Relaxed structures from a DFT study of interstitial Cl at the 90° Shockley partial in Si (Fd-3m)

They can include metastable forms and reference structures, such as a clean host or a free molecule. Learned potentials proposed many of the starting structures, and made any amorphous part.

The defect in the dipole's cell (ClSi576, charge -1), relaxed in r2SCAN:
577
Lattice="18.8433 -18.9121 -0.0004 21.0148 18.9121 -0.0003 0 0 15.3992" pbc="T T T"
Si 16.456 -12.996 0.045
Si 23.088 -12.988 0.043
Si 18.672 -12.205 0.038
Si 25.259 -12.152 0.035
Si 11.925 -9.848 0.027
Si 9.706 -5.788 0.044
Si 32.946 6.665 0.034
Si 28.49 9.86 0.028
Si 15.171 12.167 0.042
Si 21.757 12.211 0.04
Si 17.349 12.99 0.042
Si 23.971 13.001 0.047
Si 21.018 -16.15 0.101
Si 16.565 -15.356 0.088
Si 7.476 -6.654 0.05
Si 9.699 -3.372 0.067
Si 5.072 -2.746 0.108
Si 35.374 2.731 0.096
Si 8.652 2.899 0.128
Si 4.349 3.572 0.1
Si 17.257 15.338 0.095
Si 23.876 15.36 0.093
Si 19.429 16.158 0.105
Si 31.801 -2.867 0.153
Si 37.966 -0.396 0.189
Si 2.493 0.405 0.193
Si 4.748 -0.39 0.26
Si 35.707 0.38 0.265
Si 9.096 0.621 0.531
Si 31.378 -0.584 0.606
Cl 30.665 2.417 1.223
Si 11.363 0.628 1.423
Si 29.077 -0.579 1.456
Si 15.744 -0.398 1.688
Si 24.677 0.408 1.696
Si 26.37 -5.912 1.844
Si 26.432 -3.572 1.806
Si 13.149 -3.477 1.821
Si 19.897 -3.543 1.825
Si 28.644 -2.869 1.788
Si 15.447 -2.744 1.816
Si 22.13 -2.733 1.816
Si 22.412 -0.385 1.756
Si 18.002 0.392 1.751
Si 18.281 2.74 1.814
Si 24.974 2.754 1.809
Si 11.778 2.91 1.781
Si 20.514 3.549 1.824
Si 27.271 3.496 1.801
Si 13.992 3.595 1.8
Si 14.054 5.934 1.841
Si 15.293 -9.84 1.926
Si 21.948 -9.841 1.915
Si 28.521 -9.793 1.864
Si 17.525 -9.056 1.914
Si 24.143 -9.031 1.905
Si 30.738 -6.781 1.863
Si 17.557 -6.694 1.872
Si 24.164 -6.686 1.864
Si 13.084 -5.857 1.876
Si 19.789 -5.901 1.865
Si 20.629 5.908 1.863
Si 27.323 5.869 1.868
Si 16.26 6.701 1.863
Si 22.859 6.702 1.871
Si 9.688 6.802 1.858
Si 16.283 9.044 1.907
Si 22.898 9.065 1.914
Si 11.904 9.814 1.865
Si 18.479 9.851 1.916
Si 25.129 9.851 1.924
Si 17.707 -16.147 2.027
Si 19.901 -15.35 2.017
Si 13.086 -13.004 1.983
Si 19.79 -12.994 1.969
Si 15.32 -12.211 1.963
Si 21.987 -12.196 1.961
Si 10.812 -9.03 1.956
Si 10.827 -6.623 1.957
Si 32.921 -5.984 1.976
Si 6.32 -5.884 1.98
Si 6.249 -3.512 2.02
Si 8.47 -2.648 2.028
Si 5.445 2.771 2.035
Si 34.31 3.547 2.042
Si 7.572 3.664 2.039
Si 7.51 5.996 1.966
Si 29.585 6.615 1.963
Si 29.611 9.025 1.954
Si 18.446 12.204 1.965
Si 25.108 12.221 1.965
Si 20.643 13.002 1.972
Si 20.542 15.357 2.024
Si 22.738 16.153 2.027
Si 32.871 -3.655 2.064
Si 35.029 -2.821 2.053
Si 1.424 -0.398 2.111
Si 39.032 0.406 2.113
Si 34.732 -0.491 2.236
Si 5.813 0.424 2.209
Si 8.092 -0.31 2.39
Si 32.483 0.125 2.547
Si 32.353 2.461 2.664
Si 12.376 -0.307 3.418
Si 28.052 0.32 3.445
Si 25.752 -0.387 3.605
Si 14.669 0.403 3.588
Si 29.635 -3.742 3.741
Si 16.551 -3.542 3.747
Si 23.2 -3.525 3.744
Si 18.81 -2.752 3.745
Si 25.422 -2.731 3.725
Si 12.026 -2.649 3.737
Si 19.081 -0.401 3.681
Si 21.331 0.409 3.684
Si 14.997 2.747 3.716
Si 28.421 2.662 3.74
Si 21.605 2.758 3.742
Si 17.217 3.536 3.74
Si 23.868 3.548 3.739
Si 10.775 3.759 3.731
Si 18.639 -9.842 3.845
Si 25.224 -9.822 3.835
Si 14.17 -9.05 3.848
Si 20.854 -9.046 3.835
Si 27.421 -9.047 3.791
Si 14.198 -6.67 3.805
Si 20.883 -6.689 3.794
Si 27.42 -6.727 3.774
Si 29.638 -6.048 3.775
Si 16.451 -5.903 3.792
Si 23.097 -5.882 3.785
Si 17.324 5.893 3.783
Si 23.968 5.91 3.788
Si 10.78 6.065 3.771
Si 12.999 6.742 3.77
Si 19.538 6.698 3.792
Si 26.22 6.68 3.803
Si 13.001 9.063 3.792
Si 19.572 9.056 3.836
Si 26.254 9.059 3.843
Si 15.201 9.83 3.838
Si 21.786 9.852 3.844
Si 16.461 -12.991 3.898
Si 23.086 -12.99 3.892
Si 18.675 -12.201 3.887
Si 25.257 -12.155 3.884
Si 11.932 -9.848 3.881
Si 7.478 -6.656 3.897
Si 9.707 -5.789 3.894
Si 9.699 -3.373 3.915
Si 4.347 3.57 3.949
Si 30.739 5.785 3.905
Si 32.959 6.666 3.911
Si 28.494 9.856 3.876
Si 15.174 12.162 3.894
Si 21.757 12.211 3.891
Si 17.353 12.982 3.907
Si 23.971 13.001 3.896
Si 23.876 15.36 3.944
Si 21.016 -16.151 3.952
Si 16.605 -15.348 3.962
Si 31.778 -2.937 4.019
Si 5.072 -2.745 3.957
Si 2.493 0.405 4.044
Si 35.42 2.75 4.004
Si 8.65 2.899 3.976
Si 17.265 15.326 3.977
Si 19.434 16.156 3.962
Si 4.747 -0.389 4.109
Si 37.987 -0.396 4.058
Si 35.741 0.388 4.136
Si 30.764 3.381 4.141
Si 9.095 0.62 4.38
Si 31.328 -0.678 4.466
Si 29.045 -0.614 5.317
Si 11.362 0.628 5.271
Si 15.743 -0.4 5.537
Si 24.664 0.407 5.549
Si 28.635 -2.898 5.646
Si 22.407 -0.381 5.603
Si 18.004 0.392 5.599
Si 11.775 2.91 5.63
Si 13.988 3.596 5.647
Si 28.52 -9.794 5.714
Si 30.736 -6.782 5.714
Si 17.558 -6.693 5.722
Si 24.16 -6.692 5.715
Si 13.085 -5.858 5.726
Si 19.79 -5.899 5.714
Si 26.365 -5.923 5.696
Si 26.423 -3.585 5.659
Si 13.15 -3.477 5.67
Si 19.898 -3.541 5.674
Si 15.447 -2.744 5.665
Si 22.132 -2.731 5.665
Si 18.284 2.742 5.659
Si 24.966 2.75 5.661
Si 20.516 3.549 5.669
Si 27.271 3.485 5.657
Si 14.052 5.935 5.69
Si 20.629 5.908 5.712
Si 27.336 5.863 5.719
Si 16.258 6.701 5.712
Si 22.861 6.702 5.717
Si 9.688 6.801 5.708
Si 11.903 9.814 5.716
Si 13.1 -13.022 5.84
Si 19.792 -12.992 5.82
Si 15.325 -12.212 5.819
Si 21.987 -12.196 5.811
Si 15.296 -9.841 5.778
Si 21.947 -9.842 5.766
Si 17.526 -9.056 5.766
Si 10.814 -9.027 5.806
Si 24.142 -9.035 5.756
Si 10.829 -6.623 5.806
Si 32.925 -6.001 5.832
Si 6.32 -5.883 5.826
Si 7.51 5.995 5.816
Si 29.593 6.626 5.804
Si 16.282 9.044 5.758
Si 29.61 9.033 5.802
Si 22.898 9.064 5.763
Si 18.479 9.847 5.769
Si 25.128 9.851 5.772
Si 18.448 12.197 5.824
Si 25.108 12.222 5.814
Si 20.643 13.002 5.823
Si 17.728 -16.145 5.893
Si 19.916 -15.346 5.876
Si 32.868 -3.678 5.923
Si 6.249 -3.511 5.868
Si 34.992 -2.768 5.896
Si 8.47 -2.648 5.877
Si 5.445 2.771 5.886
Si 34.203 3.518 5.899
Si 7.572 3.664 5.889
Si 20.545 15.357 5.878
Si 22.74 16.153 5.879
Si 1.435 -0.399 5.968
Si 39.049 0.409 5.975
Si 31.992 2.643 6.029
Si 34.641 -0.418 6.069
Si 5.813 0.425 6.059
Si 8.092 -0.309 6.239
Si 32.356 0.293 6.289
Si 12.376 -0.306 7.266
Si 28.024 0.31 7.302
Si 14.667 0.403 7.436
Si 19.077 -0.404 7.532
Si 25.736 -0.388 7.455
Si 21.329 0.408 7.533
Si 27.423 -9.045 7.642
Si 20.882 -6.688 7.645
Si 27.424 -6.724 7.625
Si 29.643 -6.046 7.629
Si 16.45 -5.906 7.642
Si 23.096 -5.882 7.635
Si 29.646 -3.74 7.597
Si 16.549 -3.543 7.596
Si 23.196 -3.525 7.595
Si 18.808 -2.753 7.595
Si 25.418 -2.734 7.576
Si 12.027 -2.648 7.587
Si 14.991 2.747 7.562
Si 28.379 2.652 7.586
Si 21.601 2.76 7.588
Si 17.21 3.537 7.582
Si 23.857 3.551 7.587
Si 10.777 3.759 7.582
Si 17.322 5.893 7.63
Si 23.966 5.912 7.637
Si 10.781 6.065 7.622
Si 12.999 6.742 7.62
Si 19.534 6.698 7.639
Si 26.22 6.682 7.645
Si 13.002 9.062 7.643
Si 16.464 -12.992 7.75
Si 23.087 -12.989 7.743
Si 18.678 -12.201 7.739
Si 25.259 -12.154 7.735
Si 11.928 -9.853 7.73
Si 18.64 -9.842 7.696
Si 25.226 -9.82 7.686
Si 14.167 -9.052 7.697
Si 20.853 -9.047 7.686
Si 7.476 -6.651 7.745
Si 14.197 -6.671 7.655
Si 9.707 -5.787 7.742
Si 30.715 5.794 7.746
Si 19.571 9.055 7.687
Si 26.253 9.062 7.691
Si 15.202 9.827 7.693
Si 21.783 9.854 7.691
Si 28.491 9.863 7.722
Si 21.756 12.213 7.74
Si 23.97 13.004 7.744
Si 21.025 -16.15 7.808
Si 16.576 -15.351 7.801
Si 9.699 -3.371 7.765
Si 31.779 -2.893 7.848
Si 5.072 -2.742 7.806
Si 35.384 2.754 7.828
Si 8.651 2.899 7.827
Si 30.708 3.376 7.833
Si 4.354 3.571 7.804
Si 32.945 6.66 7.752
Si 15.174 12.158 7.751
Si 17.345 12.999 7.751
Si 17.246 15.352 7.812
Si 23.877 15.362 7.794
Si 19.424 16.16 7.808
Si 37.963 -0.393 7.897
Si 2.498 0.406 7.9
Si 4.751 -0.387 7.962
Si 35.708 0.398 7.968
Si 9.096 0.621 8.23
Si 31.329 -0.616 8.261
Si 11.364 0.628 9.122
Si 29.055 -0.602 9.158
Si 15.741 -0.399 9.386
Si 17.998 0.391 9.448
Si 24.656 0.407 9.397
Si 26.368 -5.917 9.545
Si 26.428 -3.579 9.509
Si 13.149 -3.476 9.52
Si 19.894 -3.544 9.525
Si 28.642 -2.888 9.496
Si 15.447 -2.744 9.514
Si 22.127 -2.736 9.516
Si 22.398 -0.388 9.456
Si 18.266 2.74 9.503
Si 24.949 2.754 9.507
Si 11.778 2.911 9.481
Si 27.244 3.49 9.498
Si 13.992 3.595 9.499
Si 20.492 3.551 9.504
Si 14.053 5.935 9.541
Si 15.293 -9.843 9.627
Si 21.948 -9.842 9.616
Si 28.522 -9.794 9.565
Si 17.524 -9.057 9.615
Si 24.143 -9.033 9.606
Si 30.738 -6.782 9.565
Si 17.556 -6.695 9.573
Si 24.163 -6.689 9.565
Si 13.084 -5.855 9.575
Si 19.787 -5.903 9.565
Si 20.622 5.908 9.557
Si 27.326 5.87 9.567
Si 29.584 6.642 9.643
Si 16.261 6.698 9.564
Si 22.851 6.708 9.56
Si 9.689 6.802 9.559
Si 16.284 9.041 9.611
Si 29.605 9.044 9.648
Si 22.893 9.069 9.609
Si 11.905 9.813 9.567
Si 18.478 9.852 9.617
Si 25.122 9.862 9.613
Si 17.711 -16.144 9.733
Si 19.905 -15.349 9.722
Si 13.094 -13.021 9.679
Si 19.792 -12.993 9.67
Si 15.319 -12.213 9.665
Si 21.988 -12.196 9.662
Si 10.811 -9.024 9.653
Si 10.827 -6.619 9.656
Si 32.919 -5.981 9.678
Si 6.317 -5.873 9.67
Si 6.249 -3.504 9.716
Si 34.987 -2.756 9.745
Si 8.472 -2.646 9.727
Si 31.962 2.648 9.732
Si 5.449 2.772 9.738
Si 34.181 3.52 9.726
Si 7.575 3.664 9.741
Si 7.511 5.996 9.666
Si 18.444 12.207 9.668
Si 25.106 12.229 9.66
Si 20.641 13.004 9.672
Si 20.539 15.359 9.724
Si 22.736 16.154 9.727
Si 32.858 -3.651 9.761
Si 1.422 -0.398 9.815
Si 39.029 0.409 9.817
Si 34.628 -0.406 9.912
Si 5.817 0.425 9.911
Si 8.096 -0.309 10.091
Si 32.345 0.316 10.112
Si 12.377 -0.305 11.117
Si 28.02 0.318 11.131
Si 25.729 -0.395 11.302
Si 14.67 0.403 11.288
Si 29.648 -3.736 11.445
Si 16.548 -3.542 11.447
Si 23.194 -3.53 11.446
Si 18.805 -2.753 11.445
Si 25.415 -2.737 11.426
Si 12.027 -2.647 11.437
Si 19.072 -0.402 11.38
Si 21.318 0.408 11.383
Si 14.998 2.747 11.415
Si 28.361 2.665 11.409
Si 21.557 2.759 11.424
Si 17.218 3.535 11.44
Si 23.794 3.56 11.401
Si 10.778 3.76 11.433
Si 18.637 -9.844 11.545
Si 25.227 -9.819 11.536
Si 14.167 -9.049 11.546
Si 20.852 -9.048 11.536
Si 27.424 -9.043 11.492
Si 14.196 -6.669 11.505
Si 20.881 -6.691 11.494
Si 27.425 -6.722 11.475
Si 29.644 -6.042 11.478
Si 16.449 -5.904 11.492
Si 23.094 -5.885 11.486
Si 17.324 5.891 11.484
Si 23.949 5.92 11.478
Si 10.782 6.065 11.472
Si 13.001 6.742 11.471
Si 19.537 6.697 11.49
Si 26.195 6.706 11.477
Si 13.003 9.063 11.494
Si 19.572 9.054 11.534
Si 26.242 9.08 11.532
Si 15.201 9.833 11.539
Si 21.785 9.853 11.543
Si 16.564 -15.351 11.645
Si 16.459 -12.992 11.596
Si 23.088 -12.989 11.593
Si 18.674 -12.203 11.588
Si 25.259 -12.153 11.585
Si 11.929 -9.846 11.576
Si 7.471 -6.634 11.588
Si 9.707 -5.784 11.592
Si 9.7 -3.369 11.615
Si 30.7 3.392 11.565
Si 30.709 5.81 11.575
Si 32.945 6.668 11.59
Si 28.478 9.891 11.555
Si 15.172 12.167 11.594
Si 21.757 12.212 11.589
Si 17.344 13.003 11.599
Si 23.971 13.002 11.595
Si 23.877 15.361 11.642
Si 21.02 -16.151 11.653
Si 31.776 -2.876 11.696
Si 5.073 -2.745 11.657
Si 37.954 -0.393 11.746
Si 2.495 0.405 11.744
Si 35.366 2.756 11.662
Si 8.654 2.899 11.678
Si 4.351 3.571 11.651
Si 17.244 15.357 11.658
Si 19.422 16.161 11.657
Si 4.749 -0.39 11.81
Si 35.696 0.402 11.816
Si 31.319 -0.595 12.1
Si 9.098 0.621 12.081
Si 29.046 -0.601 12.989
Si 11.365 0.628 12.972
Si 15.744 -0.4 13.238
Si 24.645 0.402 13.244
Si 27.087 3.531 13.223
Si 28.644 -2.886 13.343
Si 22.395 -0.385 13.303
Si 18.003 0.392 13.302
Si 24.847 2.753 13.314
Si 11.78 2.91 13.331
Si 13.993 3.595 13.35
Si 28.522 -9.792 13.415
Si 30.738 -6.778 13.415
Si 17.556 -6.694 13.422
Si 24.162 -6.69 13.415
Si 13.084 -5.855 13.425
Si 19.787 -5.901 13.414
Si 26.368 -5.918 13.396
Si 26.43 -3.58 13.358
Si 13.15 -3.475 13.371
Si 19.892 -3.543 13.374
Si 15.447 -2.743 13.366
Si 22.124 -2.735 13.364
Si 18.281 2.741 13.363
Si 20.511 3.55 13.373
Si 14.054 5.934 13.391
Si 20.626 5.908 13.412
Si 27.295 5.895 13.39
Si 16.26 6.7 13.413
Si 22.857 6.705 13.417
Si 29.546 6.698 13.442
Si 9.689 6.803 13.409
Si 11.905 9.816 13.417
Si 13.093 -13.014 13.52
Si 19.79 -12.994 13.519
Si 15.321 -12.211 13.513
Si 21.986 -12.196 13.511
Si 15.293 -9.84 13.475
Si 21.947 -9.843 13.466
Si 17.524 -9.057 13.465
Si 10.811 -9.019 13.499
Si 24.142 -9.033 13.455
Si 10.828 -6.618 13.505
Si 32.919 -5.977 13.523
Si 6.32 -5.882 13.529
Si 31.967 2.656 13.468
Si 7.511 5.996 13.516
Si 16.283 9.044 13.458
Si 22.897 9.067 13.463
Si 29.59 9.085 13.475
Si 18.48 9.849 13.464
Si 25.126 9.855 13.471
Si 18.447 12.201 13.511
Si 25.107 12.224 13.514
Si 20.643 13.002 13.521
Si 17.708 -16.145 13.574
Si 19.903 -15.349 13.568
Si 32.859 -3.646 13.605
Si 6.249 -3.511 13.57
Si 34.986 -2.753 13.593
Si 8.47 -2.648 13.577
Si 5.447 2.771 13.586
Si 34.181 3.529 13.565
Si 7.574 3.664 13.589
Si 20.542 15.358 13.57
Si 22.739 16.153 13.575
Si 1.425 -0.399 13.661
Si 39.033 0.409 13.66
Si 34.617 -0.4 13.762
Si 5.815 0.424 13.759
Si 8.093 -0.309 13.94
Si 32.33 0.328 13.971
Si 30.351 3.639 14.848
Si 12.377 -0.306 14.967
Si 28.031 0.328 14.975
Si 25.745 -0.387 15.144
Si 14.668 0.404 15.138
Si 28.135 2.714 15.105
Si 19.079 -0.405 15.235
Si 21.33 0.408 15.237
Si 27.426 -9.038 15.341
Si 20.881 -6.689 15.344
Si 27.43 -6.716 15.325
Si 29.65 -6.029 15.328
Si 16.449 -5.905 15.342
Si 23.095 -5.882 15.334
Si 29.663 -3.718 15.296
Si 16.549 -3.543 15.297
Si 23.195 -3.525 15.292
Si 18.807 -2.753 15.296
Si 25.417 -2.733 15.27
Si 12.027 -2.648 15.287
Si 14.998 2.747 15.267
Si 21.598 2.76 15.295
Si 17.219 3.536 15.291
Si 23.849 3.554 15.295
Si 10.777 3.759 15.282
Si 17.325 5.892 15.333
Si 23.96 5.914 15.339
Si 10.782 6.064 15.321
Si 13 6.741 15.32
Si 19.537 6.698 15.343
Si 26.212 6.686 15.344
Si 13.003 9.062 15.342
Si 18.637 -9.844 15.394
Si 25.229 -9.817 15.385
Si 14.167 -9.05 15.395
Si 20.851 -9.048 15.385
Si 14.197 -6.67 15.355
Si 30.672 5.922 15.376
Si 19.572 9.056 15.385
Si 26.251 9.064 15.392
Si 15.201 9.833 15.387
Si 21.787 9.852 15.394
